Calculated properties

We ran LDA on antimony incorporated on the tellurium sublattice (site 2 of 4) in Hg$_8$SeTe$_7$ [#111] (substitution level 1/14) (remark: doubtful: it includes the strain energy of another functional's geometry) and found that its substitution energy E$_{sub}$ is 0.71 eV.

We ran PET-MAD-S 1.6 (machine-learned potential) on hafnium incorporated on the niobium sublattice (14-fold site) in Ta$_2$Nb$_2$W$_7$Mo [#156] (substitution level 1/6) and found that its substitution energy E$_{sub}$ is 0.09 eV.

We ran r2SCAN on bismuth incorporated on the antimony sublattice (8-fold site) in Nb$_2$AlSb$_3$ [#115] (substitution level 1/24) and found that its substitution energy E$_{sub}$ is 1.14 eV.

We ran OFR2 on As substituting for Bi in Bi4Ge3O12 [I-43d] (1 in 8) (remark: doubtful: it includes the strain energy of another functional's geometry) and found that its substitution energy E$_{sub}$ is 0.87 eV.

We ran SevenNet-0 (machine-learned potential) on nickel incorporated on the antimony sublattice (next to 3 Se and 3 Te) in Sb$_2$Se$_2$Te [#160] (substitution level 1/14) (remark: doubtful: it includes the strain energy of another functional's geometry) and found that its substitution energy E$_{sub}$ is 0.67 eV.

We ran PET-OMat-S (machine-learned potential) on zirconium incorporated on the hafnium sublattice in Hf$_4$CuSi [#124] (substitution level 1/16) and found that its substitution energy E$_{sub}$ is -0.04 eV.

When magnesium incorporated on the silver sublattice in BaScAgS$_2$Se [#63] (substitution level 1/6) is calculated with HSE06 (remark: doubtful: it includes the strain energy of another functional's geometry), the substitution energy E$_{sub}$ is -1.01 eV.

When germanium incorporated on the silicon sublattice in BeHfSi [#194] (substitution level 1/24) is calculated with r2SCAN+SOC (remark: doubtful: it includes the strain energy of another functional's geometry), the substitution energy E$_{sub}$ is 0.30 eV.

When arsenic incorporated on the oxygen sublattice (site 4 of 4) in La$_3$InO$_6$ [#36] (substitution level 1/24) is calculated with SevenNet-0 (machine-learned potential), the substitution energy E$_{sub}$ is 5.01 eV.

When potassium incorporated on the barium sublattice in Ba$_2$HfTaO$_6$ [#225] (substitution level 1/8) is calculated with r2SCAN+SOC, the substitution energy E$_{sub}$ is 0.56 eV.

We ran HSE06+D3(BJ) on germanium incorporated on the carbon sublattice in Y$_2$CBr$_2$ [#166] (substitution level 1/7) and found that its substitution energy E$_{sub}$ is 0.17 eV.

When phosphorus incorporated on the arsenic sublattice in Pd$_3$As [#1] (substitution level 1/8) is calculated with r2SCAN, the substitution energy E$_{sub}$ is -0.38 eV.

When F substituting for O in Sc3ZnO [P63/m] (1 in 6) is calculated with SevenNet-l3i5 (machine-learned potential), the substitution energy E$_{sub}$ is 0.72 eV.

We ran r2SCAN on phosphorus incorporated on the selenium sublattice (site 3 of 3) in In$_6$GaTe$_4$Se$_3$ [#8] (substitution level 1/9) (remark: doubtful: it includes the strain energy of another functional's geometry) and found that its substitution energy E$_{sub}$ is 0.80 eV.

When sulfur incorporated on the nitrogen sublattice (next to 3 Hf and 3 Sc) in Sc$_4$Hf$_3$TaN$_8$ [#166] (substitution level 1/16) is calculated with MACE-MPA-0 (machine-learned potential), the substitution energy E$_{sub}$ is 2.24 eV.

When carbon incorporated on the selenium sublattice (site 1 of 4) in TaSe$_2$ [#187] (substitution level 1/32) is calculated with SevenNet-l3i5 (machine-learned potential) (remark: doubtful: it includes the strain energy of another functional's geometry), the substitution energy E$_{sub}$ is 3.30 eV.

We ran r2SCAN+D4 on phosphorus incorporated on the selenium sublattice in AuGaSe$_2$ [#84] (substitution level 1/16) (remark: doubtful: it relaxed to a cell whose proportions differ from the given one's by over 8%) and found that its substitution energy E$_{sub}$ is 1.76 eV.

We ran rev-vdW-DF2 on Cu substituting for Nb in LiNbO2 [P63/mmc] (1 in 8) (remark: doubtful: it includes the strain energy of another functional's geometry) and found that its substitution energy E$_{sub}$ is 4.83 eV.

When vanadium incorporated on the calcium sublattice in CaAl$_2$O$_4$ [#11] (substitution level 1/4) is calculated with HSE06, the substitution energy E$_{sub}$ is 2.57 eV.

We ran HSE06 on gallium incorporated on the tin sublattice in SiSn [#53] (substitution level 1/16) and found that its substitution energy E$_{sub}$ is -0.37 eV.

We ran r2SCAN on Sn substituting for Ge (site 1 of 2) in Si4CGe3 [P-4m2] (1 in 12) and found that its substitution energy E$_{sub}$ is 1.12 eV.

When Ca substituting for Sr in Sr2Pt3AgAl4 [P-4m2] (1 in 8) is calculated with PBEsol, the substitution energy E$_{sub}$ is -0.11 eV.

When lutetium incorporated on the calcium sublattice (site 1 of 2) in NaCa$_2$AgBr$_6$ [#146] (substitution level 1/6) is calculated with HSE06 (remark: doubtful: it includes the strain energy of another functional's geometry), the substitution energy E$_{sub}$ is 2.24 eV.

When sodium incorporated on the tantalum sublattice in Ta$_2$O$_5$ [#65] (substitution level 1/8) is calculated with r2SCAN+D3(BJ), the substitution energy E$_{sub}$ is 12.54 eV.